Calculated properties

[PBEsol on HSE06 geometries] bixbyite In2O3 [Ia-3], interstitial O next to interstitial O, charge +1, spin 1/2, about C1 symmetry, nucleus: In with 5 O at 2.06 to 2.20 Å, 3.02 Å from the atom with the most spin: ¹¹⁵In nuclear quadrupole coupling constant = 193 MHz, N↑ − N↓ in the atom's Voronoi cell = 0.004 electrons